[LC-ωPBE-D3(BJ)/SMD//B3LYP-D4] attack of HCl(aq) that breaks the Si–N bond of Si(NH2)3-NH2 (a cluster representing silicon nitride), 3 further explicit waters, etchant at 1 mol/L, its parts already together, direct path with no adduct (remark: this method missed its lab check; a lower path may exist; ωB97M-V's Si-N barriers are far below those from measured etch rates): maximum Gibbs energy rise from the reactants or any minimum to a later transition state at 25 °C = 52.5 kJ mol⁻¹, log10 k (Eyring, per bond, k in s⁻¹, 25 °C, 1 M preassociated etchant) = 3.6
[r2SCAN-D4/SMD//B3LYP-D4] aqueous cleavage of the Si-H bond of Si(OSiH3)3-H (a cluster model of silicon's native oxide) by HF2⁻ with NH4⁺, 3 further explicit waters, etchant at 1 mol/L, its parts already together, associative path (remark: this method missed its lab check): maximum Gibbs energy rise from the reactants or any minimum to a later transition state at 25 °C = 65.0 kJ mol⁻¹, log10 k (Eyring, per bond, k in s⁻¹, 25 °C, 1 M preassociated etchant) = 1.4